Calculated properties

[r2SCAN ΔSCF] amorphous HfO2 sandwiched between TiN(001) electrodes with 5.2 additional O atoms/nm², O atom (bonded to 1 Si at 1.66 Å and 2 Hf at 2.23 to 2.27 Å; bonded to the added Si; 2.0 Å into the amorphous HfO2 from the electrode's outer plane) at Si on Ti's site (0.9 Å outside the electrode's outer plane) in a stack (remark: atoms' shifts narrowly missed their lab check; one small model of the interface; the stack has a lower, rebuilt form; includes a wider rearrangement of the stack; atoms move off their sites): XPS binding-energy shift of O 1s from the same atom's defect-free value = 1.20 eV
[harmonic transition-state theory on RPBE//rev-vdW-DF2] decomposition of adsorbed Al(acac)Cl to adsorbed Al(acac) and an adsorbed chlorine atom on the Al/Ni-terminated (110) surface of NiAl, acac: acetylacetonate: log10 of the rate constant of the forward reaction in s⁻¹ at 200 °C = 7.0, log10 of the rate constant of the forward reaction in s⁻¹ at 300 °C = 8.2, log10 of the rate constant of the forward reaction in s⁻¹ at 400 °C = 9.0, base-10 logarithm of the per-site reverse rate constant in s⁻¹ at 300 °C and unit coverages = 13.1
[r2SCAN] Si (space group Fd-3m), ordered alloy with B on 1 of 16 Si sites, neutral Si15B cell of symmetry F-43m, in shear on (111) along [11-2], other stresses relaxed: elastic strain energy per atom at a shear strain of 1.4% = 0.6 meV/atom, elastic strain energy per atom at a shear strain of 3.5% = 3.7 meV/atom, elastic strain energy per atom at a shear strain of 7% = 14.6 meV/atom, elastic strain energy per atom at a shear strain of 10.5% = 32.5 meV/atom, elastic strain energy per atom at a shear strain of 14% = 56.9 meV/atom, elastic strain energy per atom at a shear strain of 17.5% = 87.3 meV/atom
[r2SCAN+rVV10] vacuum-separated HfO2 (011) slab containing 8 cation planes and constructed from the non-centrosymmetric orthorhombic structure (space group Pca2_1), polarization along c, per 37 Å² cell: 3 H2O on each side, 1 H⁺ removed from the positive side and added to the negative side (remark: not checked against measurements; some molecules are loosely bound and turn easily; sensitive to the arrangement of H): E_vac(P+ face) − E_vac(P− face) = -0.09 eV
[PBEsol] β-Si3N4(0001) covered with NH2 (6.0 nm⁻²) and NH (6.0 nm⁻²), band of the Hf-O stretch of O bonded to C and Hf (mixed with the torsion of NH2 bonded to Si; one mode per cell) at the reacting site after the step N-H* + Hf(MeCp)2Me(OMe) → N-Hf(MeCp)2(OMe)* + CH4, slab model with a cell area of 1.5 nm² (remark: the product may have lower forms): mean length of the bonds involved in the stretch = 1.962 Å
[HSE06 ΔSCF on r2SCAN+rVV10 geometries] dried amorphous SiO2 substrate with exposed, strained silicon sites and 1.4 × 10¹⁴ free OH groups per cm², F atom (bonded to Si of the surface; F-surface Si 1.58 Å) of reacted NF3 (split into FNO (with O from the slab, with no bond to the surface) and 2 × F (on Si)), surface coverage 0.69 nm⁻² (remark: its lab check passed, but had no case like this; one small patch, and a learned potential made the glass; the surface is metastable, as it has a lower form; other products may be lower): binding energy Eb of the fluorine 1s level with respect to the vacuum level of the surface without adsorbates (calibrated to one measured line) = 692.52 eV
[PBEsol ΔSCF on r2SCAN+rVV10 geometries] Ir(111) surface with a 1/4 ML (2×2) oxygen overlayer in fcc hollow sites, surface Ir atom (bonded to O and 9 Ir, and to W of the adsorbate; 1.1 Å below the adsorbate-free surface's top heavy atom; one of 2 alike) beside reacted W(CO)6 (split into C4O4W (on Ir and O) and 2 × CO (on Ir)), surface coverage 0.98 nm⁻² (remark: its lab check passed, but had no case like this; other products may be lower): Ir 4f7/2 core-level binding energy relative to EF (calibrated against one experimental peak) = 60.72 eV, Ir 4f7/2 core-level shift with respect to the substrate line = -0.08 eV
[r2SCAN ΔSCF] In-Ga-Zn oxide (amorphous, 3:1:2 metal atomic ratio), In atom (with a share of the trapped electrons; neighbours O at 2.14, 2.15, 2.19, 2.25 and 2.41 Å; nearest metal In at 2.85 Å; 1.7 Å from the defect) at an O vacancy (charge 0; the missing O was bonded to 2 In, 1 Ga and 1 Zn; nearest metals In at 1.5 Å, In at 1.7 Å, Ga at 2.3 Å, Zn at 2.9 Å and Ga at 3.4 Å) (remark: not checked against measurements; a learned potential made the glass; includes a lasting rearrangement of the glass): EB(In 3d) − ⟨EB(In 3d, defect-free film)⟩ = -0.30 eV
[rev-vdW-DF2] an adlayer of atomic Ir on Al/Ir-terminated IrAl(110), 1.02 nm² cell (remark: not checked against measurements; lies above a mixture of thinner and denser layers in rev-vdW-DF2): average formation energy per adsorbed species at 3.9 per square nanometre, referred to solid iridium = 1.20 eV, average formation energy per adsorbed species at 5.9 per square nanometre, referred to solid iridium = 1.14 eV, average formation energy per adsorbed species at 7.8 per square nanometre, referred to solid iridium = 0.84 eV, average formation energy per adsorbed species at 9.8 per square nanometre, referred to solid iridium = 0.75 eV, average formation energy per adsorbed species at 11.7 per square nanometre, referred to solid iridium = 0.59 eV, average formation energy per adsorbed species at 13.7 per square nanometre, referred to solid iridium = 0.48 eV
[ωB97X-D3(BJ)] gaseous NiOF, name: fluorooxonickel: ZPE = 0.116 eV
[ωB97M-V with measured sublimation enthalpies and rev-vdW-DF2's formation energy of the solid] the reaction [NiCl2]2(g) + 4 Si2Cl6(g) → Ni2Si(s) + 7 SiCl4(g) (remark: this method missed its lab check): ΔrH(298 K) = -6.65 eV
[r2SCAN ΔSCF] alpha-Al2O3 (space group R-3c, no. 167), substitutional C on the O site, charge -2, atom: C with 5 Al at 1.88 to 2.00 Å, part of the defect (remark: such values missed their lab check): initial-state contribution to the C 1s core-level shift relative to substitutional C on the Al site in charge state +1 = -12.30 eV